{"compound": "Be2Zn2STe3", "space_group": "Pmm2", "method": "r²SCAN", "lowest zone-center optical phonon frequency (negative if imaginary) [cm-1]": 51.38}